Computed values

Formula; System; Functional; Remark; Result
the aqueous reaction H3PO4 + [Al(OH)3(NH2)]⁻ → NH3 + [P(O)(OH)2(OAl(OH)3)]⁻; undissociated molecules at 1 mol/L in pure water, no explicit solvent; PBE0-D3(BJ)/SMD//B3LYP-D4; checked against only a few measurements; free-energy change ΔG from reactants to products at 25 °C -133.7 kJ mol⁻¹
gas-phase reaction SiH3(NHtBu) → SiH2 + tBuNH2; -; r²SCAN-D4//PBE0-D3(BJ); "not checked against measurements; the saddle lies below the separated products"; ΔH‡_298K for a single step 266.2 kJ mol⁻¹
single Al atom on S-deficient freestanding monolayer 1T-PtS₂, with a closest pair of S atoms removed from the top and bottom surfaces; -; RPBE on r²SCAN+rVV10 geometries; "not checked against measurements; the empty opening is metastable; leaving the opening costs more; a lower state that displaces an atom of the sheet isn't counted"; permeation barrier across the sheet, referenced to the lowest-energy site 1.49 eV
SiH₃OH adsorbate on Mo(111); -; rev-vdW-DF2; -; "change in zero-point vibrational energy (ZPVE) upon adsorption -0.07 eV; q_Bader(ads) -0.73 e; adsorbate-induced work function change, one adsorbate per 1.2 nm² -0.17 eV; highest-frequency harmonic mode of the adsorbate 3654 cm⁻¹"